Simulation summary

In3GaAl2P6 [Cm]; GW (G0W0@r²SCAN); calculated band gap 2.19 eV
CoNi2AgAl4 [P4/mmm], neutral antisite Al on the Co sublattice, 32 atoms per supercell; PBEsol; near-Fermi-level density of states (DOS, window half-width ≈ 0.4 eV) 0.386 states/eV per atom; net spin magnetic moment per cell 0.000 μ_B; maximum local spin moment 0.000 μ_B
CaRhGe3 [I4mm], Zr atom occupying a Ca lattice site, sublattice concentration 1/5; r²SCAN; substitutional energy 0.94 eV
(10-10) Pd6SnTe2 surface [P-62m], 6.4 Å slab; r²SCAN; near-Fermi-level density of states (DOS, window half-width ≈ 0.2 eV) 0.484 states/eV per atom
B2 CoAl; PBEsol; near-Fermi-level density of states (DOS, window half-width ≈ 0.4 eV) 0.503 states/eV per atom
MgVGe [P4/nmm], neutral vacant vanadium site, 24 atoms per supercell; r²SCAN; average displacement of first-nearest-neighbor atoms away from the defect site -0.015 angstrom; maximum host-atom displacement Δr_max 0.134 angstrom
(311) fluorite-type PtIn2 surface, 3.8 Å slab; r²SCAN; surface energy γ 1.08 J m⁻²
MgRh4In3 [I4/mmm], Tl substituting for In (site 1 of 2), 8.33% Tl; r²SCAN; near-Fermi-level density of states (DOS, window half-width ≈ 0.4 eV) 0.250 states/eV per atom
Y3O4Cl [Cmcm], S atom occupying an O lattice site (site 1 of 3), sublattice concentration 1/16; HSE06; substitutional energy 2.87 eV
(10-10) Y4Zn3Al surface [R-3m], 5.8 Å slab; r²SCAN; WF 3.26 eV
LiMg2InSe4 [Ama2]; PBEsol; E_onset (α = 10 μm⁻¹) 2.638 eV; reflectivity R(λ = 589 nm) 21.82 %; index of refraction n for 589 nm light 2.742; k at 589 nm 0.159; index of refraction n for 193 nm light 2.061; k at 193 nm 1.760
Be6NiZn [R-3m], (11-20) surface, 5.5 Å film; HSE06; near-Fermi-level density of states (DOS, window half-width ≈ 0.2 eV) 0.288 states/eV per atom
Sn8Si4Ge11N [Amm2]; HSE06; near-Fermi-level density of states (DOS, window half-width ≈ 0.4 eV) 0.145 states/eV per atom
CuBS2 [I-42d], Bi substituting for Cu, 1 in 8; SOGGA11 (remark: doubtful); net spin magnetic moment per cell 0.002 μ_B
(010) ordered Ga0.4Al0.6As0.8Sb0.2 surface [Imm2], 8.2 Å slab; r²SCAN; ionization potential (IP) 5.09 eV
(100) NbPt2Pd6 surface [C2/m], 11.1 Å slab; r²SCAN+SOC; surface energy γ 1.78 J m⁻²
Al2Nb2C3 [C2/m]; HSE06; near-Fermi-level density of states (DOS, window half-width ≈ 0.4 eV) 0.285 states/eV per atom
(100) SrRh2Al2 surface [P4/nmm], 4.3 Å slab; LDA; near-Fermi-level density of states (DOS, window half-width ≈ 0.2 eV) 0.712 states/eV per atom
KMnCO3F [P-6c2]; PBEsol+U (remark: not the ground state); maximum local spin moment 4.703 μ_B
(11-20) Na2ThP2 surface [P-3m1], 10.9 Å slab; r²SCAN+D4+SOC; conduction band minimum below the vacuum level 2.55 eV
(100) Ti2TaGe2 surface [P4/mbm], 10.2 Å slab; PBEsol; near-Fermi-level density of states (DOS, window half-width ≈ 0.2 eV) 0.874 states/eV per atom
Zr3Mo3N4 [R32], vanadium atom occupying a Zr lattice site, sublattice concentration 1/12; r²SCAN; substitutional energy 1.08 eV
Zr2Ti3NbN6 [Pmm2], neutral vacant Zr site (site 2 of 2), 48-atom host supercell, chemical potentials taken from the elemental phases; HSE06 (remark: doubtful: it includes the strain energy of another functional's geometry); formation energy 3.23 eV
SrBeSbH [P3m1], (11-20) surface, 16.8 Å film; r²SCAN; surface energy γ 0.77 J m⁻²
Mg8Ag2In [Imm2], Cd atom occupying an In lattice site, sublattice concentration 1/4; r²SCAN+rVV10; near-Fermi-level density of states (DOS, window half-width ≈ 0.4 eV) 0.292 states/eV per atom
Ba4Ir2O9 [P-3m1], Se atom occupying an O lattice site (6-fold site), sublattice concentration 1/18; HSE06; near-Fermi-level density of states (DOS, window half-width ≈ 0.4 eV) 0.024 states/eV per atom; spin polarization P close to the Fermi level -43.12 %; net spin magnetic moment per cell 6 μ_B; maximum local spin moment 0.975 μ_B
CaPt2AlGe [P4/nmm]; MACE-MPA-0 (machine-learned potential); cell volume per atom 18.9 Å³/atom
(101) Zr5Fe4Co surface [P4/mmm], 9.2 Å slab; PET-OMat-S (machine-learned potential); surface energy γ 2.06 J m⁻²
(10-10) Mn2Fe3Al4 surface [P-3m1], 7.1 Å slab; PBEsol; WF 4.19 eV
Sr2Sc2O5 [C2/m]; r²SCAN; cell volume per atom 14.7 Å³/atom
Sc3As2 [Pnma], (010) surface, 3.9 Å film; PBEsol; near-Fermi-level density of states (DOS, window half-width ≈ 0.2 eV) 1.665 states/eV per atom
MgCd5Se2Te4 [P3m1], neutral Se vacancy (site 2 of 2), 36-atom cell, from the pure elements; PET-OMat-S (machine-learned potential); formation energy 2.72 eV